{"formula": "K₆YbI₈", "sg": "Fm3̄m, cubic", "xc": "r2SCAN+rVV10", "nearest-neighbour bond length d(Yb–I) [angstrom]": 3.15, "nearest-neighbour bond length d(K–I) [angstrom]": 3.48}
{"formula": "Fr₂LiAcCl₆", "sg": "Fm3̄m, cubic", "xc": "r2SCAN+rVV10 shifted to the HSE06 gap", "n∞": 1.72, "optical dielectric constant": 2.96, "n(589 nm)": 1.75, "Abbe number Vd": 45, "energy at which direct absorption first reaches 1 per micrometre [eV]": 6.62, "calculated absorption onset energy minus bandgap [eV]": 0.23}
{"formula": "YRh₂Al", "sg": "Fm3̄m, cubic", "xc": "r²SCAN", "electronic DOS at the Fermi energy [per eV per atom]": 0.18}
{"formula": "La2Ir3PdSb4", "sg": "P-4m2", "case": "121Sb Mössbauer spectrum", "xc": "r²SCAN", "average isomer shift relative to InSb [mm/s]": 2.17}
{"formula": "MgSn4", "sg": "I4/mmm", "xc": "r²SCAN", "mean ε2 over 800–2500 nm (interband only, no Drude term)": 23}
{"formula": "MgRh₂Ge₂", "sg": "P2₁/m, monoclinic", "xc": "r²SCAN", "small-sphere absorption in water over the 400–700 nm range [μm²/μm³]": 14, "small-sphere absorption in water over the 700–1350 nm range [μm²/μm³]": 7.0}
{"formula": "LaMg₂Ga₂", "sg": "P4/mmm, tetragonal", "xc": "r²SCAN", "mean atomic volume [Å³ per atom]": 23}
{"formula": "Cs₂RhBr₄F₂", "sg": "I4/mmm, tetragonal", "xc": "r2SCAN+rVV10", "formation enthalpy [eV per atom]": -1.6}